According to r2SCAN+rVV10, the reaction O-H* + RuO4 → O-RuO3(OH)* on methylated amorphous SiO2 with 2.8 Si-CH3/nm² and 1.4 OH/nm² (model of SiOCH) (in-plane cell area 1.45 nm²) (remark: one patch of a glass that a learned potential made; the slab may have a lower form) has a dTS(H–O) of the bond formed in the reaction of 1.09 Å, a dTS(Ru–O) of the bond formed in the reaction of 2.24 Å, a dTS(O–H) of the bond cleaved in the reaction of 1.36 Å and a lower limit on the imaginary-mode wavenumber at the TS of 597 cm^-1.